Simulation summary

r2SCAN predicts that neutral V<sub>Ga</sub> (4-fold site) in rhombohedral Ga<sub>2</sub>B<sub>5</sub>P<sub>6</sub>Sb [R3m, rhombohedral] (42-atom cell) has an average outward relaxation of the first-neighbor shell around the defect of -0.256 angstrom and a max. displacement of host atoms of 0.349 angstrom.
r2SCAN gives neutral V<sub>Mn</sub> in tetragonal Sc<sub>2</sub>MnAgC [P4/mmm, tetragonal] (30-atom cell) (remark: not the ground state) an average outward relaxation of the first-neighbor shell around the defect of 0.014 angstrom and a max. displacement of host atoms of 0.044 angstrom.
r2SCAN predicts that a neutral V-on-Hf antisite (next to 1 C and 5 N) in Hf3VCN3 [Amm2] (32-atom cell) has an average outward relaxation of the first-neighbor shell around the defect of 0.008 angstrom and a max. displacement of host atoms of 0.103 angstrom.
r2SCAN predicts that neutral V<sub>Ga</sub> (site 4 of 6) in trigonal Ga<sub>6</sub>Al<sub>2</sub>N<sub>7</sub>P [P3m1, trigonal] (48-atom cell) has an average outward relaxation of the first-neighbor shell around the defect of 0.001 angstrom and a max. displacement of host atoms of 0.894 angstrom.
r2SCAN predicts that a neutral Y vacancy (site 1 of 2) in Y2Sc3InN6 [Pmm2] (24-atom cell) has an average outward relaxation of the first-neighbor shell around the defect of 0.109 angstrom and a max. displacement of host atoms of 0.133 angstrom.
r2SCAN predicts that a neutral Ba vacancy (next to 2 Ba, 6 Ca and 4 Sr) in Ba3Sr3Ca8 [P-1] (28-atom cell) has an average outward relaxation of the first-neighbor shell around the defect of -0.067 angstrom and a max. displacement of host atoms of 0.365 angstrom.
PBEsol predicts that neutral V<sub>Si</sub> (site 1 of 8) in trigonal PbSi<sub>2</sub> [P3m1, trigonal] (36-atom cell) has an average outward relaxation of the first-neighbor shell around the defect of -0.323 angstrom and a max. displacement of host atoms of 0.951 angstrom.
r2SCAN predicts that neutral P<sub>Sb</sub> (site 1 of 2) in monoclinic In<sub>3</sub>Ga<sub>2</sub>P<sub>2</sub>Sb<sub>3</sub> [C2, monoclinic] (30-atom cell) has an average outward relaxation of the first-neighbor shell around the defect of -0.201 angstrom and a max. displacement of host atoms of 0.219 angstrom.
r2SCAN predicts that neutral Ti<sub>Nb</sub> in cubic TiNbF<sub>6</sub> [Fm-3m, cubic] (32-atom cell) has an average outward relaxation of the first-neighbor shell around the defect of -0.088 angstrom and a max. displacement of host atoms of 0.088 angstrom.
r2SCAN gives neutral Nb<sub>Mo</sub> in rhombohedral Hf<sub>2</sub>NbMo<sub>3</sub> [R-3m, rhombohedral] (24-atom cell) an average outward relaxation of the first-neighbor shell around the defect of 0.022 angstrom and a max. displacement of host atoms of 0.025 angstrom.
r2SCAN predicts that neutral V<sub>Cs</sub> in monoclinic CsGaSe<sub>2</sub> [C2/c, monoclinic] (32-atom cell) has an average outward relaxation of the first-neighbor shell around the defect of 0.021 angstrom and a max. displacement of host atoms of 0.291 angstrom.
r2SCAN gives neutral Ge<sub>Si</sub> in orthorhombic Sr<sub>2</sub>AgGeSi<sub>2</sub> [Fmmm, orthorhombic] (24-atom cell) an average outward relaxation of the first-neighbor shell around the defect of 0.052 angstrom and a max. displacement of host atoms of 0.072 angstrom.
r2SCAN gives neutral V<sub>Al</sub> (site 2 of 3) in orthorhombic Ni<sub>6</sub>GaAl<sub>5</sub> [Cmmm, orthorhombic] (36-atom cell) an average outward relaxation of the first-neighbor shell around the defect of -0.011 angstrom and a max. displacement of host atoms of 0.054 angstrom.
r2SCAN gives a neutral As-on-Pb antisite (3-fold site) in Pb2AsI [R3m] (28-atom cell) an average outward relaxation of the first-neighbor shell around the defect of -0.098 angstrom and a max. displacement of host atoms of 0.121 angstrom.
r2SCAN gives a neutral Sb vacancy (site 2 of 3) in In4Ga3As4Sb3 [Cm] (42-atom cell) an average outward relaxation of the first-neighbor shell around the defect of -0.396 angstrom and a max. displacement of host atoms of 0.650 angstrom.
r2SCAN gives neutral V<sub>Ti</sub> in orthorhombic TiMoPd<sub>6</sub> [Pmm2, orthorhombic] (32-atom cell) an average outward relaxation of the first-neighbor shell around the defect of -0.004 angstrom and a max. displacement of host atoms of 0.044 angstrom.
r2SCAN gives neutral Sb<sub>Al</sub> (next to 1 As and 3 Sb) in monoclinic GaAl<sub>2</sub>AsSb<sub>2</sub> [Cm, monoclinic] (36-atom cell) an average outward relaxation of the first-neighbor shell around the defect of 0.262 angstrom and a max. displacement of host atoms of 0.434 angstrom.
r2SCAN predicts that neutral Ag<sub>Co</sub> (next to 4 Ag, 6 Co and 2 Ni) in monoclinic Co<sub>4</sub>Ni<sub>3</sub>Ag [P2/m, monoclinic] (32-atom cell) has an average outward relaxation of the first-neighbor shell around the defect of 0.058 angstrom and a max. displacement of host atoms of 0.098 angstrom.
r2SCAN gives neutral Pd<sub>Cu</sub> (site 3 of 3) in rhombohedral PdCu<sub>6</sub> [R-3m, rhombohedral] (28-atom cell) (remark: doubtful: the result may have an error that comes from the set-up or the analysis) an average outward relaxation of the first-neighbor shell around the defect of 0.029 angstrom.
r2SCAN predicts that a neutral Se vacancy (site 2 of 3) in Pb4SnSe5 [C2/m] (30-atom cell) has an average outward relaxation of the first-neighbor shell around the defect of -0.105 angstrom and a max. displacement of host atoms of 0.116 angstrom.
r2SCAN predicts that neutral V<sub>La</sub> (site 1 of 2) in monoclinic La<sub>6</sub>CO<sub>5</sub> [C2/m, monoclinic] (36-atom cell) has an average outward relaxation of the first-neighbor shell around the defect of 0.213 angstrom and a max. displacement of host atoms of 0.279 angstrom.
r2SCAN gives neutral V<sub>Se</sub> in orthorhombic Pb<sub>4</sub>S<sub>3</sub>Se [Fmm2, orthorhombic] (32-atom cell) an average outward relaxation of the first-neighbor shell around the defect of -0.116 angstrom and a max. displacement of host atoms of 0.141 angstrom.
PBEsol gives neutral V<sub>Al</sub> in monoclinic In<sub>2</sub>AlP<sub>3</sub> [P2<sub>1</sub>, monoclinic] (24-atom cell) an average outward relaxation of the first-neighbor shell around the defect of -0.630 angstrom and a max. displacement of host atoms of 2.209 angstrom.
r2SCAN gives a neutral Ca vacancy in Ca2CoIn8 [P4/mmm] (33-atom cell) an average outward relaxation of the first-neighbor shell around the defect of -0.098 angstrom and a max. displacement of host atoms of 0.175 angstrom.
r2SCAN predicts that neutral V<sub>Al</sub> in hexagonal Zr<sub>3</sub>PdNiCuAl<sub>3</sub> [P-6, hexagonal] (27-atom cell) has an average outward relaxation of the first-neighbor shell around the defect of 0.005 angstrom and a max. displacement of host atoms of 0.097 angstrom.
PBEsol predicts that neutral Ni<sub>V</sub> (site 1 of 2) in monoclinic V<sub>3</sub>NiO<sub>8</sub> [C2, monoclinic] (24-atom cell) has an average outward relaxation of the first-neighbor shell around the defect of 0.111 angstrom and a max. displacement of host atoms of 0.170 angstrom.
r2SCAN predicts that a neutral Ge vacancy (5-fold site) in La2AgCu4Ge3 [P-4m2] (30-atom cell) has an average outward relaxation of the first-neighbor shell around the defect of -0.448 angstrom and a max. displacement of host atoms of 2.612 angstrom.
r2SCAN gives a neutral vanadium-on-Ir antisite defect in hexagonal V<sub>2</sub>IrC [P6<sub>3</sub>/mmc, hexagonal] (32-atom cell) an average outward relaxation of the first-neighbor shell around the defect of 0.002 angstrom and a max. displacement of host atoms of 0.017 angstrom.
r2SCAN gives neutral V<sub>Te</sub> in trigonal Hf<sub>6</sub>PtTe<sub>2</sub> [P31m, trigonal] (27-atom cell) an average outward relaxation of the first-neighbor shell around the defect of -0.038 angstrom and a max. displacement of host atoms of 0.102 angstrom.
r2SCAN gives neutral V<sub>Ga</sub> in monoclinic Ti<sub>4</sub>GaGe<sub>7</sub> [C2, monoclinic] (48-atom cell) (remark: doubtful: the result may have an error that comes from the set-up or the analysis) an average outward relaxation of the first-neighbor shell around the defect of -0.065 angstrom.
r²SCAN+D3(BJ) predicts that a neutral Ta-on-Mo antisite (site 2 of 2) in Ta2Mo2S7Te [P3m1] (36-atom cell) has an average outward relaxation of the first-neighbor shell around the defect of 0.027 angstrom and a max. displacement of host atoms of 0.032 angstrom.
r2SCAN predicts that neutral V<sub>Ag</sub> in trigonal Ba<sub>2</sub>SrAg<sub>6</sub> [P-31m, trigonal] (27-atom cell) has an average outward relaxation of the first-neighbor shell around the defect of 0.007 angstrom and a max. displacement of host atoms of 0.086 angstrom.